compound	space group	functional	remark	result
BaGeTeO₆	P6̄c2	r2SCAN	-	hole mass (harmonic mean over directions) 1.712 m_e
BaSr₃Li₃AgAs₄	Cm	PBEsol	-	hole mass (harmonic mean over directions) 0.243 m_e; shear modulus (Hill average) 33.78 GPa; Young's modulus (Hill average) 81.02 GPa; highest zone-centre vibration of the computed cell 413.6 cm⁻¹; energy of mixing from Ba4Li3AgAs4 and Sr4Li3AgAs4 in the Imm2 structure 3.676 meV/atom; Poisson's ratio (Hill average) 0.199
SrPbTeO₆	P312	r2SCAN	-	hole mass (harmonic mean over directions) 4.582 m_e
SrCa₂Zr₃N₆	C2/m	LDA	-	hole mass (harmonic mean over directions) 0.402 m_e
FrRbLuInI₆	F4̄3m	LDA (VWN)	-	hole mass (harmonic mean over directions) 0.491 m_e
SrPb₂O₂F₂	C2/m	r2SCAN+rVV10	doubtful	hole mass (harmonic mean over directions) 1.883 m_e
MgZnSe2	I-42d	LDA	-	hole mass (harmonic mean over directions) 0.342 m_e; energy relative to the P-4m2 structure -5.77 meV/atom
Sb2OSe2	Cmc21	PBEsol	-	hole mass (harmonic mean over directions) 0.442 m_e; highest zone-centre vibration of the computed cell 469.7 cm⁻¹
CsKBrI	R3m	PBEsol+D3	-	hole mass (harmonic mean over directions) 1.302 m_e; shear modulus (Hill average) 7.46 GPa; Young's modulus (Hill average) 19.37 GPa; elastic constant C11 25.03 GPa; elastic constant C12 9.12 GPa
Li3CuAg2At6	P31m	PBEsol	-	hole mass (harmonic mean over directions) 0.343 m_e
InAl₄As₃Bi₂	Imm2	LAK	-	hole mass (harmonic mean over directions) 0.141 m_e
Rb2Mg2AsSb	P4mm	r2SCAN	-	hole mass (harmonic mean over directions) 0.563 m_e
Mg₂CrSO₈	Amm2	AM05	doubtful	hole mass (harmonic mean over directions) 1.935 m_e
Th₄N₄I₃Br	I4mm	vdW-DF-cx	doubtful	hole mass (harmonic mean over directions) 1.027 m_e
Ba₂ZrPbO₆	I4/m	r2SCAN+rVV10	doubtful	hole mass (harmonic mean over directions) 1.851 m_e
Li₂ZnSnSeTe₃	Cm	HSE06	doubtful	hole mass (harmonic mean over directions) 0.402 m_e